DFT (PBEsol) gives orthorhombic vanadium selenide (VSe) (space group Cmcm, No. 63) (-1.5% axial strain in the [010] direction) a net spin moment of 0.00 Bohr magnetons per atom. TASK predicts that tetragonal cadmium copper zinc selenide (CdCuZn2Se4) (space group I-42m, No. 121) has an electronic DOS in a window of about ±0.2 eV centered on the Fermi energy of 0.618 states/eV per atom. r2SCAN meta-GGA gives tetragonal cesium palladium mercury bromide (Cs2PdHgBr6) (space group I4/mmm, No. 139) (-2% axial strain in the [100] direction) an energy relative to the unstrained structure of 0.837 meV/atom and a uniaxial stress σ (positive in tension) of -0.367 GPa. GAM gives cubic intermetallic Ca8Co (space group Fm-3m, No. 225) a cell volume per atom of 37.7 Å3/atom. HSE06+BSE predicts that trigonal magnesium hafnium nitride (MgHfN2) (space group P3m1, No. 156) has an EB of the lowest-lying direct exciton of 0.456 eV, a photon energy of the first optically allowed exciton resonance of 3.922 eV and a n(589 nm) with excitonic effects of 2.744. TM predicts that trigonal Ti3SSe3Te2 (space group P3m1, No. 156) (constrained to the Hf3SSe3Te2 lattice) has a calculated electronic band gap of 0.00 eV. HSE06 hybrid DFT gives Ca2Ni2O5 (space group P4/mmm) (+2.4% biaxial strain in the (110) plane) (remark: doubtful) a calculated lowest direct band-gap energy E_dir of 0.819 eV. PBEsol+SOC gives hexagonal intermetallic CoCu15 (space group P-6m2, No. 187) (remark: doubtful) a net spin moment of 0.07 Bohr magnetons per atom. r2SCAN meta-GGA gives orthorhombic intermetallic Cd2LaNi (space group Cmcm, No. 63) (+1.5% strain along [010], no Poisson relaxation) a calculated electronic band gap of 0.00 eV. r2SCAN meta-GGA gives monoclinic Pb5Si4C3 (space group Pm, No. 6) (at p = 2 GPa) an electronic DOS in a window of about ±0.4 eV centered on the Fermi energy of 0.232 states/eV per atom. HISS predicts that InB2As3 (space group P63/m) has a calculated electronic band gap of 0.00 eV. HSE06+BSE predicts that KNbO3 (space group Pm-3m) (-0.5% uniaxial strain along [001]) has a reflectivity at 589 nm of 20.36 % and an index of refraction n for 589 nm light of 2.645. In the lab, unstrained KNbO3 (Amm2) shows a refractive index of 2.3. HSE06 hybrid DFT predicts that orthorhombic silver bismuth oxide (Ag3BiO4) (space group Aem2, No. 39) (remark: doubtful: it includes the strain energy of another functional's geometry) has an energy relative to the I-42m ordering of -23.28 meV/atom. HSE06 hybrid DFT gives tetragonal La4PSe3 (space group I4/mmm, No. 139) (biaxial ε∥ = +0.75%, (001) plane) an electronic DOS in a window of about ±0.2 eV centered on the Fermi energy of 0.393 states/eV per atom. r2SCAN meta-GGA gives orthorhombic intermetallic W3Nb3Pt2 (space group Pmm2, No. 25) a ΔEf of -0.21 eV per atom. DFT (PBEsol) predicts that PbGeAs2 (space group P-4m2) has a ΔEf of 0.23 eV per atom. CHGNet 0.3.0+D3(BJ) (machine-learned potential) gives triclinic scandium gallium niobium oxide (ScGaNb2O8) (space group P-1, No. 2) (biaxial ε∥ = +1.5%, (010) plane) a cell volume per atom of 11.5 Å3/atom. DFT (PBEsol) gives Fe3As (space group Pm-3n) a lowest zone-center optical phonon frequency (negative if imaginary) of 119.4 cm⁻¹. r2SCAN meta-GGA gives SrMg6Al2 (space group P4/mmm) (-0.75% biaxial strain in the (001) plane) an energy relative to the unstrained structure of 0.533 meV/atom and an avg. in-plane stress (+ = tension) of -0.468 GPa. r2SCAN meta-GGA predicts that trigonal sodium lithium zinc sulfide (NaLiZnS2) (space group P3m1, No. 156) (biaxial ε∥ = -0.75%, (0001) plane) has a cell volume per atom of 18.0 Å3/atom. r2SCAN meta-GGA predicts that monoclinic ordered Ge0.75Si0.25 (space group P21/m, No. 11) (remark: without LO-TO splitting) has a highest phonon wavenumber at q = 0 (without LO–TO splitting) of 474 cm⁻¹. SevenNet-l3i5 (machine-learned potential) predicts that tetragonal intermetallic Ru4Ir5 (space group I4/mmm, No. 139) (remark: without LO-TO splitting) has a highest phonon wavenumber at q = 0 (without LO–TO splitting) of 235 cm⁻¹. rev-vdW-DF2 predicts that triclinic SnTeS4 (space group P-1, No. 2) (biaxial ε∥ = -1%, (100) plane) has a hole effective mass (harmonic mean over directions) of 0.878 m_0, an energy relative to the unstrained structure of 1.147 meV/atom and an avg. in-plane stress (+ = tension) of -0.698 GPa. PBEsol+SOC gives RbFeGaF6 (space group P312) (+2.4% shear strain between [0001] and [1-100]) a max. atomic spin moment ms of 3.648 μB and a largest orbital moment magnitude on any atom of 0.023 μB.